DFT (r2SCAN) run on MoSi2-type AlAu2 (I4/mmm, No. 139), on the lattice of MnAu2 finished: computed bandgap energy = 0.00 eV; vs measured: unstrained AlAu2 (phase not stated): band gap = 0 eV (metallic, no gap)
DFT (LDA) run on GaInBAs3 (P63mc, No. 186) finished: computed bandgap energy = 0.00 eV
DFT (PBEsol) run on Ca2WMoO8 (C2), +1% biaxial strain in the (010) plane finished: computed bandgap energy = 3.24 eV
GW (G0W0@PBE) run on 1T-stannic selenide (P-3m1, No. 164), -3% uniaxial strain along [1-100] finished: computed bandgap energy = 0.63 eV; vs measured: unstrained SnSe2 (P-3m1): band gap = 1.0 eV
DFT (PBEsol) run on hafnium zirconate (P21, No. 4), +2.4% biaxial strain in the (001) plane, other dimensions held finished: computed bandgap energy = 3.87 eV
rSCAN run on V2InC (P63/mmc), +3% uniaxial strain along [1-100] finished: computed bandgap energy = 0.00 eV
HSE06@PBE run on Mg2GeSiN4 (Pc, No. 7), -2% uniaxial strain along [100] finished: computed bandgap energy = 5.03 eV
PBE+D3 run on lanthanum copper oxyselenide (P4/nmm, No. 129) finished: computed bandgap energy = 1.49 eV; vs measured: band gap = 2.8 eV (direct)
DFT (PBEsol) run on CdIn4As4S (R3m, No. 160), +1% biaxial strain in the (10-10) plane finished: computed bandgap energy = 0.00 eV
DFT (PBEsol) run on IrAg2Ni (Pmm2, No. 25), at 12 GPa finished: computed bandgap energy = 0.00 eV
hybrid DFT (HSE06) run on Sc3In2N5 (Immm, No. 71) finished: computed bandgap energy = 2.30 eV
PBEsol0 run on CuAsCl4 (C2/m, No. 12), on the lattice of CuSbCl4 finished: computed bandgap energy = 2.16 eV